DFT results

Task: estimate the DFT (r2SCAN) result for cubic TiCoRhGa [F-43m].
Answer: absorption of a small sphere in water (400 to 700 nm) 7.5 μm²/μm³ and absorption of a small sphere in water (700 to 1350 nm) 3.9 μm²/μm³

Q: What does DFT (r2SCAN) give for hexagonal VWPd6 [P-6m2]?
A: The absorption of a small sphere in water (400 to 700 nm) is 9.0 μm²/μm³ and the absorption of a small sphere in water (700 to 1350 nm) is 3.1 μm²/μm³.

Q: What does DFT (r2SCAN) give for tetragonal La2Ir3AuSi4 [P-4m2]?
A: The absorption of a small sphere in water (400 to 700 nm) is 21 μm²/μm³ and the absorption of a small sphere in water (700 to 1350 nm) is 5.8 μm²/μm³.

Task: estimate the DFT (r2SCAN) result for cubic Mg6In2N [Fm-3m].
Answer: absorption of a small sphere in water (400 to 700 nm) 14 μm²/μm³ and absorption of a small sphere in water (700 to 1350 nm) 5.8 μm²/μm³

Task: estimate the DFT (r2SCAN) result for tetragonal MgIrIn [P42/mmc].
Answer: absorption of a small sphere in water (400 to 700 nm) 31 μm²/μm³ and absorption of a small sphere in water (700 to 1350 nm) 8.7 μm²/μm³

Q: What does DFT (r2SCAN) give for tetragonal ScPtCu2 [I4/mmm]?
A: The absorption of a small sphere in water (400 to 700 nm) is 9.8 μm²/μm³ and the absorption of a small sphere in water (700 to 1350 nm) is 8.3 μm²/μm³.

Task: estimate the DFT (r2SCAN) result for orthorhombic Sn3SbAs4 [Cmmm].
Answer: absorption of a small sphere in water (400 to 700 nm) 5.8 μm²/μm³ and absorption of a small sphere in water (700 to 1350 nm) 2.9 μm²/μm³

Task: estimate the DFT (r2SCAN) result for tetragonal ScNbZn6 [P4/mmm].
Answer: absorption of a small sphere in water (400 to 700 nm) 19 μm²/μm³ and absorption of a small sphere in water (700 to 1350 nm) 5.5 μm²/μm³